- the aqueous cleavage of the Si-N bond of Si(CH3)(NH2)2-NHSiH3 (a cluster model of SiCN) by HO2⁻ (keeping its O-O bond), 3 further explicit waters, etchant at 1 mol/L, associative path: ωB97M-V/C-PCM//B3LYP-D4 (remark: this method missed its lab check) ΔG of the reactant complex vs. separated reactants (25 °C) 19.3 kJ/mol, free energy of the Si–O bond-forming transition state TS1 relative to the isolated reactants at 25 °C 45.7 kJ/mol, ΔG for forming the first intermediate, an adduct, from the separate reactants at 25 °C 40.0 kJ/mol, Gibbs free energy of the second transition state (H transfer) relative to the separated reactants at 25 °C 72.3 kJ/mol, relative free energy at 25 °C of the adduct formed as the second intermediate, with the sum of the isolated reactants set to zero 69.3 kJ/mol, Gibbs energy ΔG of the post-reactive complex relative to the reactants at infinite separation (25 °C) -11.0 kJ/mol
- aqueous etching of the Si-Si bond of an edge Si(OH)2-Si on a ten-atom silicon cage capped with H (a cluster model of a (100) silicon face) by neutral HF with H3O⁺, 3 more waters included explicitly, 1 mol dm⁻³ etchant with its components already associated, proceeds associatively: PBE0-D3(BJ)/SMD//B3LYP-D4 (remark: this method missed its lab check) ΔG of the reactant complex vs. separated reactants (25 °C) 18.9 kJ/mol, free energy of TS1 with respect to the isolated reactants at 25 °C (Si–F formation with 2 H transfers) 75.8 kJ/mol, ΔG of the adduct intermediate with respect to the separate reactants at 25 °C 66.2 kJ/mol, ΔG‡ of TS2 for Si–Si scission with 3 H transfers at 25 °C, measured from the separated reactants 87.5 kJ/mol, Gibbs energy ΔG of the post-reactive complex relative to the reactants at infinite separation (25 °C) -62.5 kJ/mol
- aqueous-phase oxidation by the ClO⁻ anion of the Si–H bond in SiGe modeled as a Si(GeH3)3–H cluster, 3 more waters included explicitly, 1 mol dm⁻³ etchant, oxidation proceeds stepwise: r2SCAN-D4/SMD//B3LYP-D4 (remark: this method missed its lab check) ΔG of the reactant complex vs. separated reactants (25 °C) 30.3 kJ/mol, free energy of the Si–O bond-forming transition state TS1 relative to the isolated reactants at 25 °C 45.9 kJ/mol, ΔG of the adduct intermediate with respect to the separate reactants at 25 °C 38.9 kJ/mol, Gibbs energy of TS II relative to the separated reactants, H–O bond formation, Si–H bond cleavage and O–Cl bond cleavage, 25 °C 50.8 kJ/mol, Gibbs energy ΔG of the post-reactive complex relative to the reactants at infinite separation (25 °C) -358.8 kJ/mol
- acid hydrolysis of the Si–F bond in Si(OH)3-F by aqueous H3O⁺, 4 additional explicit water molecules, 1 M etchant, associative mechanism: ωB97M-V/C-PCM//B3LYP-D4 (remark: this method missed its lab check; probably too high, as the hydronium must stay beside the bond) ΔG of the reactant complex vs. separated reactants (25 °C) 26.3 kJ/mol, free energy of the Si–O bond-forming transition state TS1 relative to the isolated reactants at 25 °C 49.9 kJ/mol, ΔG of the adduct intermediate with respect to the separate reactants at 25 °C 49.5 kJ/mol, G(TS2) − ΣG(isolated reactants) for Si–F bond breaking with 3 H transfers at 25 °C 104.0 kJ/mol, Gibbs energy ΔG of the post-reactive complex relative to the reactants at infinite separation (25 °C) 59.9 kJ/mol
- the aqueous oxidation of the Si-Si bond of Si(OH)2-Si on an edge of a ten-atom cage cut from silicon and capped with H, as on a (100) face (a cluster model of silicon) by H2O2 with NH3, 3 further explicit waters, etchant at 1 mol/L, its parts already together, multistep oxidation: LC-ωPBE-D3(BJ)/SMD//B3LYP-D4 (remark: this method missed its lab check) ΔG of the reactant complex vs. separated reactants (25 °C) 11.0 kJ/mol, free energy of the Si–O bond-forming transition state TS1 relative to the isolated reactants at 25 °C 50.5 kJ/mol, ΔG of the adduct intermediate with respect to the separate reactants at 25 °C 31.9 kJ/mol, G(TS2) − G(separated reactants) for Si–O bond making, Si–Si and O–O bond breaking and H transfer at 25 °C 65.8 kJ/mol, Gibbs energy ΔG of the post-reactive complex relative to the reactants at infinite separation (25 °C) -496.1 kJ/mol
- Sn(OH)3–OIn(OH)2(H2O) cluster model of an oxide of In, Ga, Zn or Sn (cf. IGZO, ITO) with its Sn–O bond cleaved by HF2⁻ in aqueous solution, plus 3 explicit H2O, etchant conc. 1 M, route beginning with attachment of the incoming group to the metal: LC-ωPBE-D3(BJ)/SMD//B3LYP-D4 (remark: this method missed its lab check; includes the metal's uptake of water; the metal may hold too few waters; forms with a further bridge, which can be much lower, were left out) ΔG of the reactant complex vs. separated reactants (25 °C) -81.7 kJ/mol, free energy of the Sn–F bond-forming transition state TS1 relative to the isolated reactants at 25 °C -55.4 kJ/mol, relative free energy ΔG of IM1 at 25 °C (bond still intact, new ligand other than water at the metal centre, separated reactants taken as zero) -114.1 kJ/mol, G_rel(TS2) at 25 °C (Sn–F bond making, isolated reactants = 0) -73.4 kJ/mol
- wet-chemical scission of the organosilicate low-k model compound Si(OSiH3)2(OH)–CH3 at its Si–C bond by OH⁻ plus N(CH3)4⁺ in aqueous medium, 3 more waters included explicitly, 1 mol dm⁻³ etchant with its components already associated, proceeds associatively: PBE0-D3(BJ)/SMD//B3LYP-D4 (remark: this method missed its lab check) ΔG of the reactant complex vs. separated reactants (25 °C) -19.3 kJ/mol, free energy of the Si–O bond-forming transition state TS1 relative to the isolated reactants at 25 °C 55.2 kJ/mol, ΔG of the adduct intermediate with respect to the separate reactants at 25 °C 30.4 kJ/mol, Gibbs energy at 25 °C of the second transition state, where the Si–C bond is cleaved and hydrogen is transferred, referenced to infinitely separated reactants 127.5 kJ/mol, Gibbs energy ΔG of the post-reactive complex relative to the reactants at infinite separation (25 °C) -96.3 kJ/mol
- OH⁻ attack on the Si–N bond of Si(SiH3)2(NH2)–NHSiH3 (SiRN cluster model) in water, 3 additional explicit water molecules, 1 M etchant, associative mechanism: LC-ωPBE-D3(BJ)/SMD//B3LYP-D4 (remark: this method missed its lab check) ΔG of the reactant complex vs. separated reactants (25 °C) 29.3 kJ/mol, free energy of the Si–O bond-forming transition state TS1 relative to the isolated reactants at 25 °C 49.1 kJ/mol, ΔG for forming the first intermediate, an adduct, from the separate reactants at 25 °C 27.9 kJ/mol, Gibbs free energy of the second transition state (H transfer) relative to the separated reactants at 25 °C 48.8 kJ/mol, relative free energy at 25 °C of the adduct formed as the second intermediate, with the sum of the isolated reactants set to zero 21.6 kJ/mol, G(TS3, Si-O forming) − G(separated reactants) at 25 °C 66.1 kJ/mol
- wet-chemical scission of the organosilicate low-k model compound Si(CH3)2(OH)–OSiH3 at its Si–O bond by HF2⁻ plus NH4⁺ in aqueous medium, 3 more waters included explicitly, 1 mol dm⁻³ etchant with its components already associated, proceeds associatively: LC-ωPBE-D3(BJ)/SMD//B3LYP-D4 (remark: this method missed its lab check) ΔG of the reactant complex vs. separated reactants (25 °C) 23.2 kJ/mol, free energy of the Si–F bond-forming transition state TS1 relative to the isolated reactants at 25 °C 75.4 kJ/mol, ΔG of the adduct intermediate with respect to the separate reactants at 25 °C 67.2 kJ/mol, Gibbs energy ΔG of the post-reactive complex relative to the reactants at infinite separation (25 °C) 27.8 kJ/mol
- Si–O scission (cluster: Si(CH3)(OH)2-OSi(OH)3, model for: low-k OSG, etchant: aq. HF2⁻), 3 additional explicit water molecules, 1 M etchant, associative mechanism: PBE0-D3(BJ)/SMD//B3LYP-D4 (remark: this method missed its lab check) ΔG of the reactant complex vs. separated reactants (25 °C) -8.3 kJ/mol
- aqueous cleavage of the Ga-N bond of Ga(OH)2(H2O)-NHGa(OH)2(H2O) (a cluster model of GaN) by H2O2 (keeping its O-O bond), plus 3 explicit H2O, etchant conc. 1 M, route beginning with attachment of the incoming group to the metal: ωB97M-V/SMD//B3LYP-D4 (remark: this method missed its lab check; includes the metal's uptake of water; the metal may hold too few waters; forms with a further bridge, which can be much lower, were left out) ΔG of the reactant complex vs. separated reactants (25 °C) -11.7 kJ/mol, free energy at 25 °C of the intermediate with the bond unbroken and a new non-aqua ligand on the metal centre, relative to the isolated reactants -6.9 kJ/mol, Gibbs energy ΔG of the post-reactive complex relative to the reactants at infinite separation (25 °C) -15.3 kJ/mol
- the aqueous cleavage of the Ge-Ge bond of GeH(GeH3)(OH)-GeH3 (a cluster model of germanium) by acid hydrolysis with H3O⁺, 3 further explicit waters, etchant at 1 mol/L, direct path with no adduct: ωB97M-V/SMD//B3LYP-D4 (remark: this method missed its lab check; probably too high, as the hydronium must stay beside the bond) ΔG of the reactant complex vs. separated reactants (25 °C) 17.7 kJ/mol, relative free energy of the transition state with respect to the separated reactants, Ge-O forms, Ge-Ge breaks and H transfers, 25 °C 168.7 kJ/mol, Gibbs energy ΔG of the post-reactive complex relative to the reactants at infinite separation (25 °C) 21.8 kJ/mol
- the aqueous cleavage of the Si-O bond of Si(CF3)(OH)2-OSiH3 (a cluster model of a low-k film or a silane's monolayer) by HF with H3O⁺, 3 further explicit waters, etchant at 1 mol/L, its parts already together, associative path: r2SCAN-D4/SMD//B3LYP-D4 (remark: this method missed its lab check) ΔG of the reactant complex vs. separated reactants (25 °C) 21.1 kJ/mol, Gibbs free energy difference ΔG at 25 °C of transition state 1 (Si-F formation accompanied by H transfer) with respect to the sum of the isolated reactants 37.6 kJ/mol, ΔG for forming the first intermediate, an adduct, from the separate reactants at 25 °C 18.8 kJ/mol, relative free energy at 25 °C of the adduct formed as the second intermediate, with the sum of the isolated reactants set to zero 29.6 kJ/mol, G_rel of the 3rd TS (Si-O bond-breaking step, T = 25 °C, zero at isolated reactants) 34.3 kJ/mol, Gibbs energy ΔG of the post-reactive complex relative to the reactants at infinite separation (25 °C) 16.6 kJ/mol
- the aqueous cleavage of the Si-O bond of Si(CH3)(OH)2-OSiH3 (a cluster model of a low-k organosilicate) by acetic acid, 3 further explicit waters, etchant at 1 mol/L, associative path: PBE0-D3(BJ)/SMD//B3LYP-D4 (remark: this method missed its lab check) ΔG of the reactant complex vs. separated reactants (25 °C) 10.5 kJ/mol, Gibbs free energy difference ΔG at 25 °C of transition state 1 (Si-O formation accompanied by H transfer) with respect to the sum of the isolated reactants 77.4 kJ/mol, ΔG of the adduct intermediate with respect to the separate reactants at 25 °C 79.4 kJ/mol, ΔG_TS2 relative to the free reactants (Si-O breaking, T = 25 °C) 85.1 kJ/mol, Gibbs energy ΔG of the post-reactive complex relative to the reactants at infinite separation (25 °C) 42.7 kJ/mol
- aqueous cleavage of the Si-Ge bond of Si(OH)-Ge at a corner of a ten-atom cage cut from silicon and capped with H, as on a (111) face, with Si elsewhere (a cluster model of SiGe) by F⁻, 3 additional explicit water molecules, 1 M etchant, associative mechanism: r2SCAN-D4/SMD//B3LYP-D4 (remark: this method missed its lab check) ΔG of the reactant complex vs. separated reactants (25 °C) 14.0 kJ/mol, free energy of the Si–F bond-forming transition state TS1 relative to the isolated reactants at 25 °C 38.2 kJ/mol, ΔG for forming the first intermediate, an adduct, from the separate reactants at 25 °C 22.0 kJ/mol, ΔG(IM2) relative to isolated reactants (bond cleaved, new group on central atom, T = 25 °C) 22.1 kJ/mol, free energy of the third activated complex (H transfer) relative to the sum of the individual reactant free energies at 25 °C 41.0 kJ/mol, Gibbs energy ΔG of the post-reactive complex relative to the reactants at infinite separation (25 °C) -24.2 kJ/mol
- hydrolytic splitting of the Ge–Ge bond of the Ge model cluster GeH2(OH)-GeH3 in water with the help of NH3, 3 additional explicit water molecules, 1 M etchant, associative mechanism: ωB97M-V/C-PCM//B3LYP-D4 (remark: this method missed its lab check) ΔG of the reactant complex vs. separated reactants (25 °C) 27.1 kJ/mol, ΔG for forming the first intermediate, an adduct, from the separate reactants at 25 °C 55.6 kJ/mol, free energy of the second transition state (Ge–Ge bond breaking) with respect to the isolated reactants at 25 °C 101.8 kJ/mol, ΔG(IM2) relative to isolated reactants (bond cleaved, new group on central atom, T = 25 °C) 87.9 kJ/mol, free energy of the third activated complex (H transfer) relative to the sum of the individual reactant free energies at 25 °C 114.6 kJ/mol, Gibbs energy ΔG of the post-reactive complex relative to the reactants at infinite separation (25 °C) 15.0 kJ/mol